First-principles data

crystal  case  method  remark  internal electric field along the film normal (positive along the polarization) [MV/cm]
a shorted capacitor of tetragonal (P4mm) BaTiO3 (001) between MoO2-ended SrMoO3(001) electrodes  17 cation planes thick, ending in BaO, cubic perovskite SrMoO3 strained to fit the film, abrupt single-domain model  LDA on r2SCAN+rVV10 geometries  not checked against measurements; carriers spilled into the film in r2SCAN+rVV10, so barriers and fields reflect a pinned band edge, not the interface  -1.5
MFM capacitor at V = 0 (film: Pca21 Hf0.5Zr0.5O2 (001), both electrodes: W (110))  8 cation planes thick, ordered alloy, bcc W strained to fit the film, abrupt single-domain model, polarization counted from cubic fluorite, with 1/2 O removed and 1/2 N added for each outermost cation at its top interface, polarized away from the top interface  LDA on r2SCAN+rVV10 geometries  not checked against measurements  1.0
a shorted capacitor of polar (Pca21) Hf0.5Zr0.5O2 (111) between Ru(0001) electrodes  6 cation planes thick, ordered alloy, hcp Ru strained to fit the film, abrupt single-domain model, polarization counted from cubic fluorite, with 1/2 H added for each outermost cation at its top interface, polarized away from the top interface  r2SCAN+rVV10  not checked against measurements  0.9
(001)-oriented ferroelectric BaTiO3 film (P4mm) sandwiched between short-circuited rhodium-terminated RhAl(001) electrodes  16 cation planes thick, ending in TiO2 below and BaO above, CsCl-type RhAl strained to fit the film, abrupt single-domain model, polarized toward the top interface, reached by spontaneous reversal from the opposite polarity  r2SCAN+rVV10  not checked against measurements; the electrode is strained by up to 5.7%  0.5
MFM capacitor at V = 0 (film: Pca21 Hf0.5Zr0.5O2 (001), both electrodes: Mo (110))  8-cation-layer ordered-alloy film, bcc-Mo electrodes strained to the film lattice, monodomain, sharp interfaces, P relative to cubic fluorite, topmost cation layer fully substituted with La, 1/2 O vacancies at the top interface per cation in that layer, P pointing toward the top electrode  LDA on r2SCAN+rVV10 geometries  not checked against measurements  -0.4
a shorted capacitor of wurtzite Al0.67Sc0.33N (0001) between Pt(111) electrodes  8 cation planes thick, ordered alloy with zigzag chains of the rarer cation, fcc Pt strained to fit the film, abrupt single-domain model, with 2/3 N added for each outermost cation at its top interface, polarized toward the top interface  RPBE on r2SCAN+rVV10 geometries  not checked against measurements  2.1
w-AlN(0001) capacitor (Ir(111) electrodes, shorted, V = 0)  film thickness 8 cation planes, face-centered cubic iridium strained in-plane to match the film, atomically sharp interfaces, single-domain state  r2SCAN+rVV10  not checked against measurements  1.1
MFM capacitor at V = 0 (film: Pca21 Hf0.5Zr0.5O2 (001), both electrodes: Rh (110))  idealized single-domain stack with sharp interfaces, ordered alloy film of 8 cation planes, its in-plane lattice imposed on cubic close-packed Rh, polarization taken as the change from cubic fluorite  LDA on r2SCAN+rVV10 geometries  not checked against measurements  0.6
short-circuited ZrN(111)/HfO2(001)/ZrN(111) capacitor with a polar Pca2_1 film and Zr-terminated electrodes  monodomain film of 8 cation layers, rocksalt ZrN electrodes strained to the film lattice, sharp interfaces, P relative to cubic fluorite  PBEsol on r2SCAN+rVV10 geometries  not checked against measurements; the electrode is strained by up to 6.9%  -2.4
short-circuited Rh(001)/PbTiO3(001)/Rh(001) capacitor with a tetragonal P4mm film  17 cation planes thick, ending in PbO, fcc Rh strained to fit the film, abrupt single-domain model  PBEsol on r2SCAN+rVV10 geometries  not checked against measurements  -0.6
a shorted capacitor of wurtzite Al0.67Sc0.33N (0001) between Ti-ended TiN(111) electrodes  10 cation planes thick, ordered alloy with zigzag chains of the rarer cation, rock-salt TiN strained to fit the film, abrupt single-domain model  RPBE on r2SCAN+rVV10 geometries  not checked against measurements; the electrode is strained by up to 5.6%  4.5
a shorted capacitor of tetragonal (P4mm) PbTiO3 (001) between Ru-ended RuAl(001) electrodes  17 cation planes thick, ending in TiO2, CsCl-type RuAl strained to fit the film, abrupt single-domain model  RPBE on r2SCAN+rVV10 geometries  not checked against measurements; the electrode is strained by up to 8.0%; carriers spilled into the film in r2SCAN+rVV10, so barriers and fields reflect a pinned band edge, not the interface  -2.5
shorted PbTiO3 FeCAP (P4mm phase, (001) orientation) with RuO2-terminated SrRuO3(001) on both sides  17-cation-layer film, PbO termination, biaxial epitaxial strain of -2%, SrRuO3 (cubic perovskite) strained to the film lattice, abrupt monodomain model  TASK on r2SCAN+rVV10 geometries  not checked against measurements; sensitive to spin; carriers spilled into the film in r2SCAN+rVV10, so barriers and fields reflect a pinned band edge, not the interface  -6.2
short-circuited Pt(001)/PbTiO3(001)/Pt(001) capacitor with a tetragonal P4mm film  17 cation planes thick, ending in PbO, fcc Pt strained to fit the film, abrupt single-domain model, with Sr in place of all the outermost cations at its top interface, polarized away from the top interface  RPBE on r2SCAN+rVV10 geometries  not checked against measurements  -2.0
short-circuited TiN(111)/Hf0.5Zr0.5O2(001)/TiN(111) capacitor with a polar Pca2_1 film and Ti-terminated electrodes  film: 8 cation layers of ordered alloy, electrodes: rock-salt TiN strained to film, model: abrupt and single-domain, P reference: cubic fluorite, top interface: 1/2 N added per outermost cation, P direction: toward top  PBEsol on r2SCAN+rVV10 geometries  not checked against measurements; a band edge is near the Fermi level in r2SCAN+rVV10, so carriers may spill into the film  -2.2
short-circuited VN(111)/ZrO2(111)/VN(111) capacitor with a ferroelectric Pca2_1 film and N-terminated electrodes  monodomain film of 6 cation layers, rocksalt VN electrodes strained to the film lattice, sharp interfaces, P relative to cubic fluorite  LDA on r2SCAN+rVV10 geometries  not checked against measurements; the electrode is strained by up to 6.5%; an electrode reconstructed  2.1